First-principles data

Crystal & Case & Method & Remark & Result \\
\hline
reaction Pt(cod)* → Pt(cyclo[CH2CH2CHCHCH2CHCHCH])* + H* on Si-terminated PtSi(011) (axes b < a < c) & cod: 1,5-cyclooctadiene & RPBE//rev-vdW-DF2 & this method puts whole depositions too far uphill & ΔrE for separately adsorbed species -0.06 eV \\
amorphous Ta2O5 with 4.7 OH/nm² & reaction HfCpCl3 → Hf(C5H5)Cl2* + Cl* (HfCpCl3 = trichloro(cyclopentadienyl)hafnium), 1.27 nm² cell & rev-vdW-DF2//r2SCAN+rVV10 & not checked against measurements; one patch of a glass that a learned potential made; the slab has a lower form & energy change of reaction from isolated reactants to adsorbed products -1.41 eV \\
dissociation of adsorbed CHOH into adsorbed COH and H on the Al/Sc-terminated Al3Sc(111) surface & - & r2SCAN+rVV10//rev-vdW-DF2 & not checked against measurements & ΔrE for separately adsorbed species 0.63 eV \\
amorphous TiO2 with 4.1 OH/nm² & reaction O-[C4H12NSi]* + Ti(NMe2)4 → O-Ti(NMe2)3* + [C4H12NSi]NMe2* (Ti(NMe2)4 = tetrakis(dimethylamido)titanium) at a full inhibitor layer of bis(dimethylamino)dimethylsilane (bound by SiMe2(NMe2)2 + H* → SiC4H12N* + C2H7N; 2.0 per nm²), less one molecule per cell,, 1.46 nm² cell & HSE06-D3(BJ)//r2SCAN+rVV10 & not checked against measurements; one patch of a glass that a learned potential made & energy change of reaction from isolated reactants to adsorbed products -1.19 eV \\
AlN (10-10) facet with one Al–NH2 bond per top Al and one N–H bond per top N & reaction N-AlMe2* + NH2 → N-AlMe(CH2)* + NH3 (hydrogen abstraction by a radical; following N-H* + AlMe3 → N-AlMe2* + CH4; the grafted Al is bonded to one N and one NH2 of the surface), 0.93 nm² cell & r2SCAN+rVV10 & not checked against measurements & energy of the separated products relative to the separated reactants -0.50 eV; E(adsorbed products before desorption) − E(separated reactants) -0.71 eV; desorption energy of the gas-phase product 0.21 eV \\
SiF3CH3(ads) → CH3(ads) + SiF3(ads) on W(110) & - & RPBE//rev-vdW-DF2 & not checked against measurements & ΔrE for separately adsorbed species -0.60 eV \\
splitting of adsorbed CO into C and O adatoms on Co/Si-terminated CoSi2(110) & - & r2SCAN+rVV10//rev-vdW-DF2 & not checked against measurements & ΔrE for separately adsorbed species -0.36 eV \\
decomposition of surface-bound SiHOC(CH3)(CHC(CH3)(O)) to adsorbed acetylacetonate and adsorbed SiH on molybdenum (110) & acac: acetylacetonate & rev-vdW-DF2 & not checked against measurements & ΔrE for separately adsorbed species -0.79 eV \\
CH3CH(CH2)OH* → CH3C(CH2)OH* + H* on Rh(111) & - & rev-vdW-DF2 & not checked against measurements & ΔrE for separately adsorbed species -0.36 eV \\
the reaction RuO(OH)* + H* → RuO* + H2O* on Ru/Si-terminated CsCl-type RuSi(110) & - & optB88-vdW//rev-vdW-DF2 & this method puts whole depositions too far uphill & ΔrE for separately adsorbed species 0.51 eV \\
CHCCH(ads) → CHC(ads) + CH(ads) on mixed-terminated (N/Ti) TiN(100) & - & r2SCAN+rVV10//rev-vdW-DF2 & not checked against measurements & ΔrE for separately adsorbed species 1.33 eV \\
the reaction CH2CO* → CHCO* + H* on Ni(111) & - & optB88-vdW//rev-vdW-DF2 & not checked against measurements & ΔrE for separately adsorbed species -0.33 eV \\
surface reaction CH2C(CH2)CH2O* + O* ⟶ CH2C(CH2)CHO* + OH* on the Ru(10-11) slab & - & optB88-vdW//rev-vdW-DF2 & not checked against measurements & ΔrE for separately adsorbed species 0.06 eV \\
amorphous SiO2 with 4.1 OH/nm² & reaction O-H* + Mo(C6H6)2 → O-Mo(C6H6)(C6H6·H)* at a full inhibitor layer of bis(dimethylamino)dimethylsilane (bound by SiMe2(NMe2)2 + H* → SiC4H12N* + C2H7N; 2.1 per nm²), less one molecule per cell,, 1.45 nm² cell & rev-vdW-DF2//r2SCAN+rVV10 & not checked against measurements; a structure isn't fully relaxed; one patch of a glass that a learned potential made; the reference layer relaxed to a lower form; the slab has a lower form & energy change of reaction from isolated reactants to adsorbed products -0.28 eV \\
SiF2N(CH3)2(ads) → N(CH3)2(ads) + SiF2(ads) on mixed-terminated (Ni/Si) NiSi(111) & - & RPBE//rev-vdW-DF2 & not checked against measurements & ΔrE for separately adsorbed species -0.02 eV \\
the reaction MoO(HCl)NCl* → MoONCl* + HCl* on Mo/N-terminated β-Mo2N(001) & - & rev-vdW-DF2 & this method puts whole depositions too far uphill; a bond is so stretched that an adsorbate may be little more than its pieces & ΔrE for separately adsorbed species -0.05 eV \\
hydroxylated hexagonal La2O3(0001) (10.0 OH/nm²) & reaction SiMe3(NMe2) → SiMe3* + NMe2* (with further changes of bonds; SiMe3(NMe2) = (dimethylamino)trimethylsilane), 1.20 nm² cell & r2SCAN+rVV10 & not checked against measurements; other bonds change too; the slab has a lower form; the surface has many forms, and lower ones may exist & energy change of reaction from isolated reactants to adsorbed products -1.72 eV \\
amorphous-phase Si2N2O & reaction Si-N + H2 → Si-H + H-N of one molecule with one Si-N bond, at one 1.69 Å bond picked as typical, with the attacked Si bonded to 1 O and 3 N, and the leaving N to 3 Si at angles of 90° and 156° to the bond & r2SCAN+rVV10 & this method missed its lab check on reaction energies; a learned potential made the glass; the attacked bond doesn't fully break & reaction energy relative to the gas-phase molecule and the pristine glass (negative = exothermic) 2.13 eV \\
reaction CH3O* + NH3* → CH3OH* + NH2* on N-terminated ε-TaN(10-11) & - & rev-vdW-DF2 & not checked against measurements & ΔrE for separately adsorbed species 0.58 eV \\
C2H5* dissociation into CH3* + CH2* on ScSi(010) with a mixed Sc/Si termination (c < a < b) & - & rev-vdW-DF2 & not checked against measurements; the program warned about an electronic state & ΔrE for separately adsorbed species 0.63 eV \\
Cu2O(100) model of the Cu native oxide, with 5.6 bridging OH sites per nm² & reaction Ru(chd)(CO)3 → Ru(chd)(CO)2* + CO (Ru(chd)(CO)3 = tricarbonyl(1,3-cyclohexadiene)ruthenium), 1.43 nm² cell & optB88-vdW//r2SCAN+rVV10 & not checked against measurements & energy change of reaction from isolated reactants to adsorbed products 0.05 eV; energy of the separated products relative to the separated reactants 0.69 eV; overall reaction energy, separated reactants to separated products (annealed surface) 0.49 eV; desorption energy of the gaseous by-product 0.64 eV \\
amorphous HfO2 with 6.7 OH per nm² & reaction [C5H7O2]* + Hf(NEtMe)4 → NEtMe* + [C5H7O2]Hf(NEtMe)3* (Hf(NEtMe)4 = tetrakis(ethylmethylamido)hafnium) at a full inhibitor layer of acetylacetone (enol) (bound by Hacac + OH* → C5H7O2* + H2O; 3.3 per nm²), 1.19 nm² cell & ωB97M-V//r2SCAN+rVV10 & not checked against measurements; a product has no bond to the surface, and might desorb; one patch of a glass that a learned potential made & energy change of reaction from isolated reactants to adsorbed products -0.63 eV \\
reaction Ni(acac)* + H* → Ni* + Hacac* on Al/Ni-terminated NiAl(110) & Hacac: acetylacetone (enol), acac: acetylacetonate & optB88-vdW//rev-vdW-DF2 & this method puts whole depositions too far uphill & ΔrE for separately adsorbed species 1.14 eV \\
AlH* → Al* + H* step on the (110) surface of RhAl with mixed Al/Rh termination & - & r2SCAN+rVV10//rev-vdW-DF2 & this method puts whole depositions too far uphill & ΔrE for separately adsorbed species -0.04 eV \\
CH3C(O)2CHC(CH3)O* → acac* + O* on the Ir(111) surface & acac: acetylacetonate & rev-vdW-DF2 & not checked against measurements & ΔrE for separately adsorbed species -0.17 eV \\
reaction Co(acac)* + O* → Co(CH3C(O)CHC(CH2)O)* + OH* on Co(0001) & acac: acetylacetonate & rev-vdW-DF2 & this method puts whole depositions too far uphill & ΔrE for separately adsorbed species -0.09 eV \\
Si(111) with every top Si atom bearing a single H & etch step (*Si)GeHF2 → *SiH + GeF2(g) (GeF2 leaving), 1.15 nm² cell & r2SCAN+rVV10 & not checked against measurements & ΔE to the adsorbed final state, prior to desorption 0.43 eV \\
amorphous-phase Si4O5N2 & reaction Si-N + H2O → Si-OH + H-N of one molecule with one Si-N bond, mean over 3 typical bonds & r2SCAN on r2SCAN+rVV10 geometries & the same calculation in r2SCAN+rVV10 missed its lab check on reaction energies; a learned potential made the glass; at some sites the attacked bond doesn't fully break & reaction energy relative to the gas-phase molecule and the pristine glass (negative = exothermic) 0.67 eV \\
elementary step *Hf(NH)Cl3 → *Hf(HCl)NCl2 on the Hf/N-terminated (100) surface of HfN & - & RPBE//rev-vdW-DF2 & this method puts whole depositions too far uphill & ΔrE for separately adsorbed species 3.08 eV \\
bare Cu(111) surface & reaction Si2Cl6 → Si(SiCl3)Cl2* + Cl*, 0.88 nm² cell & rev-vdW-DF2//r2SCAN+rVV10 & not checked against measurements & annealed-surface reaction energy, separated reactants to adsorbed products -1.45 eV \\
reaction cyclo[CH(SiH2)CHCHCHCH]* → cyclo[CH(SiH)CHCHCHCH]* + H* on Si-terminated C49-TiSi2(021) (axes a < c < b) & - & RPBE//rev-vdW-DF2 & not checked against measurements & ΔrE for separately adsorbed species -0.62 eV \\
amorphous-phase Al2SiO5 & reaction Al-O + H2O → Al-OH + H-O of one molecule with one Al-O bond, lowest found in a search over such bonds & r2SCAN on r2SCAN+rVV10 geometries & the same calculation in r2SCAN+rVV10 missed its lab check on reaction energies; a learned potential made the glass; the search is unsure in glasses with a metal; the attacked bond doesn't fully break & reaction energy relative to the gas-phase molecule and the pristine glass (negative = exothermic) -1.63 eV \\